Within r2SCAN+rVV10, C2H8N6NiS2 (space group P21/c) (at 2 GPa) is found to have a longest S bond length in the first coordination shell of 1.760 Å and a ΔV/V0 of -7.399 %.
Within DFT-r2SCAN, Cu2ZnGeS4 (copper zinc germanium sulfide) (space group Ama2) (+0.75% biaxial strain in the (100) plane) is found to have a longest S bond length in the first coordination shell of 2.503 Å and an ε⊥ (normal to the (100) plane) of -0.785 %.
Within DFT-r2SCAN, Mg4SSe2Te (space group C222) (-1.6% uniaxial strain along [001]) is found to have a longest S bond length in the first coordination shell of 2.473 Å and a mean ε_trans of 0.657 %.
TlSeS (space group P2_1/c) (at 1.5 GPa) was studied in rev-vdW-DF2, where its longest S bond length in the first coordination shell equals 2.583 Å.
Within DFT-HSE06, ordered Cd0.6Hg0.4S (space group Imm2) (+0.75% biaxial strain in the (001) plane) is found to have a longest S bond length in the first coordination shell of 2.569 Å and an ε⊥ (normal to the (001) plane) of -1.101 %.
Within DFT-HSE06, ZnBa2S3 (space group Pnma) is found to have a longest S bond length in the first coordination shell of 2.457 Å.
Within r2SCAN+D3(BJ), ZrTeS2 (space group Pm) (+1% biaxial strain in the (001) plane) is found to have a longest S bond length in the first coordination shell of 3.176 Å and an ε⊥ (normal to the (001) plane) of -0.750 %.
Within DFT-HSE06, CdPb2S2Se (space group Imm2) is found to have a longest S bond length in the first coordination shell of 3.086 Å.
Within DFT-HSE06, Al8C2S7O (space group Cm) (-0.75% biaxial strain in the (010) plane) is found to have a longest S bond length in the first coordination shell of 2.402 Å and an ε⊥ (normal to the (010) plane) of 0.401 %.
Within DFT-r2SCAN, Cu3AsS3Se (space group Cm) (-0.75% biaxial strain in the (010) plane) is found to have a longest S bond length in the first coordination shell of 2.296 Å and an ε⊥ (normal to the (010) plane) of 0.638 %.
Ca4GeTe2S3 (space group C2) (-2.4% uniaxial strain along [100]) was studied in DFT-HSE06, where its longest S bond length in the first coordination shell equals 3.058 Å and its mean ε_trans equals 0.516 %.
TiWSSe3 (space group C2/m) (at 0.5 GPa) was studied in r2SCAN+D3(BJ), where its longest S bond length in the first coordination shell equals 2.491 Å and its ΔV/V0 equals -1.185 %.
Ge6SSe4Te (space group Cm) (at 1.5 GPa) was studied in DFT-HSE06, where its longest S bond length in the first coordination shell equals 3.132 Å and its ΔV/V0 equals -4.039 %.
Within HSE06+D3, C3H5NS2 (space group P-1) (at 1.5 GPa) is found to have a longest S bond length in the first coordination shell of 1.801 Å and a ΔV/V0 of -10.06 %.
Within HSE06+D3, C2N2S3 (space group Pnma) (at 8 GPa) is found to have a longest S bond length in the first coordination shell of 2.030 Å and a ΔV/V0 of -29.26 %.
KAuCdS2 (space group P2/c) (+0.5% uniaxial strain along [100]) was studied in DFT-HSE06, where its longest S bond length in the first coordination shell equals 2.623 Å and its mean ε_trans equals -0.179 %.
Within r2SCAN+D3(BJ), bismuthinite (bismuth sulfide) (space group Pnma) (at 6 GPa) is found to have a longest S bond length in the first coordination shell of 2.896 Å and a ΔV/V0 of -10.63 %.
PbGe2SSe2 (space group Imm2) (at 4 GPa) was studied in DFT-r2SCAN, where its longest S bond length in the first coordination shell equals 2.829 Å and its ΔV/V0 equals -8.571 %.
orthorhombic silicon disulfide (space group Ibam) (+2% uniaxial strain along [001]) was studied in HSE06+D3, where its longest S bond length in the first coordination shell equals 2.134 Å and its mean ε_trans equals -0.177 %.
SnVW2S8 (space group Imm2) (-2.25% biaxial strain in the (010) plane) was studied in r2SCAN+D3(BJ), where its longest S bond length in the first coordination shell equals 2.511 Å and its ε⊥ (normal to the (010) plane) equals 1.231 %.
Within DFT-r2SCAN, PdS2 (palladium disulfide) (space group Pnnm) (+1.2% biaxial strain in the (100) plane) is found to have a longest S bond length in the first coordination shell of 2.023 Å and an ε⊥ (normal to the (100) plane) of -1.371 %.
C14H4S12 (space group P21) (-0.8% uniaxial strain along [100]) was studied in HSE06+D3, where its longest S bond length in the first coordination shell equals 1.752 Å.
Within DFT-r2SCAN, Pb4SSe2Te (space group F222) (-1.5% biaxial strain in the (110) plane) is found to have a longest S bond length in the first coordination shell of 3.116 Å and an ε⊥ (normal to the (110) plane) of 1.114 %.
Within DFT-r2SCAN, SnHgAg2STe3 (space group Cm) (-0.8% biaxial strain in the (010) plane) is found to have a longest S bond length in the first coordination shell of 2.759 Å and an ε⊥ (normal to the (010) plane) of 0.732 %.
Within DFT-r2SCAN, Hg3CdZnS2Te3 (space group Pm) (+0.5% biaxial strain in the (001) plane) is found to have a longest S bond length in the first coordination shell of 2.733 Å and an ε⊥ (normal to the (001) plane) of -0.378 %.
ordered Tl2S0.5Se0.5 (space group C2/m) (-0.8% biaxial strain in the (010) plane) was studied in r2SCAN+rVV10, where its longest S bond length in the first coordination shell equals 2.947 Å.
C4S6 (space group P21/c) (-3% biaxial strain in the (010) plane) was studied in HSE06+D3, where its longest S bond length in the first coordination shell equals 1.722 Å and its ε⊥ (normal to the (010) plane) equals 3.812 %.
Within DFT-HSE06, InBiCa2S5 (space group Cmc2_1) is found to have a longest S bond length in the first coordination shell of 3.424 Å.
Pt2TaS4Te2 (space group C2/m) (+1.5% biaxial strain in the (001) plane) was studied in DFT-r2SCAN, where its longest S bond length in the first coordination shell equals 2.451 Å and its ε⊥ (normal to the (001) plane) equals -1.530 %.
In4Ag4Se5S3 (space group P1) (-1% biaxial strain in the (001) plane) was studied in DFT-HSE06, where its longest S bond length in the first coordination shell equals 2.597 Å and its ε⊥ (normal to the (001) plane) equals 1.137 %.
Within r2SCAN+rVV10, ZrTiSSe3 (space group Pm) (+1% uniaxial strain along [001]) is found to have a longest S bond length in the first coordination shell of 2.552 Å and a mean ε_trans of -0.199 %.
C12H12S4 (space group P21/c) (at 2 GPa) was studied in r2SCAN+D3(BJ), where its longest S bond length in the first coordination shell equals 1.762 Å and its ΔV/V0 equals -9.462 %.